Calculated properties

O8Si2Sr3V (P-3m1, #164), neutral antisite vanadium on the Si sublattice, 42-atom cell, μi = μi(pure element) / DFT-r2SCAN (remark: doubtful: the run may have ended in a false, metastable or unconverged electronic or spin state) / defect formation energy 2.09 eV